At the r²SCAN+rVV10 level, monoclinic Tl3ScSe3 (102) [P21/m] shows a surface formation energy of 0.27 J m-2.
At the DFT (PBEsol) level, the (310) surface of HfTi4N [C2/c] shows a surface formation energy of 2.36 J m-2.
According to r²SCAN+rVV10, hexagonal InGaS3 (11-20) [P61] has a surface formation energy of 0.56 J m-2.
At the DFT (r2SCAN) level, orthorhombic Li2Tl2GeTe4 (010) [Ibam] shows a surface formation energy of 0.12 J m-2.